DFT results

When a full inhibitor layer of isopropanol (bound by iPrOH + OH* → C3H7O* + H2O) on methylated a-SiO2 slab modeling SiOCH, bearing 2.8 Si-CH3 groups and 1.4 OH groups per nm² (1.45 nm² cell, 0.7 molecules per nm²) is calculated with r²SCAN+rVV10 (remark: another form might fill its gaps; one patch of a glass that a learned potential made; the slab may have a lower form; this layer may not form), the θ_vdW is 0.17, the widest opening diameter is 10.9 Å and the average height of each molecule's highest atom above the surface is 2.1 Å. We ran r²SCAN+rVV10 on an inhibitor layer of tris(dimethylamino)(methyl)silane (bound by SiMe(NMe2)3 → SiC5H15N2* + C2H6N*) on clean W(110) (1.48 nm² cell, 0.7 molecules per nm²) and found that its θ_vdW is 0.49, its widest opening diameter is 6.8 Å and its average height of each molecule's highest atom above the surface is 4.7 Å. When an inhibitor layer of 1-hexyne (bound by BuCCH → C6H9* + ½ H2) on clean Mo(110) (1.54 nm² cell, 0.7 molecules per nm²) is calculated with r²SCAN+rVV10, the θ_vdW is 0.23, the widest opening diameter is 8.9 Å and the average height of each molecule's highest atom above the surface is 4.9 Å. We ran r²SCAN+rVV10 on an inhibitor layer of trimethoxy(propyl)silane (bound by Si(nPr)(OMe)3 → SiC6H15O3* + ½ H2) on clean Cu(111) (1.48 nm² cell, 0.7 molecules per nm²) (remark: this layer may not form) and found that its θ_vdW is 0.35, its widest opening diameter is 6.9 Å and its average height of each molecule's highest atom above the surface is 6.3 Å. When an inhibitor layer of aniline (bound by aniline + NH2* → C6H6N* + NH3) on aminated m-HfO2(001) with 3.8 bridging NH2/nm² and 3.8 bridging OH/nm² (1.06 nm² cell, 0.9 molecules per nm²) is calculated with r²SCAN+rVV10 (remark: the slab has a lower form), the θ_vdW is 0.21, the widest opening diameter is 8.0 Å and the average height of each molecule's highest atom above the surface is 5.2 Å. We ran r²SCAN+rVV10 on an inhibitor layer of benzenethiol (bound by PhSH + OH* → C6H5S* + H2O) on amorphous Al2O3 surface with an OH density of 7.2 nm⁻² (1.11 nm² cell, 0.9 molecules per nm²) (remark: one patch of a glass that a learned potential made; the slab has a lower form) and found that its θ_vdW is 0.36, its widest opening diameter is 7.2 Å and its average height of each molecule's highest atom above the surface is 2.2 Å.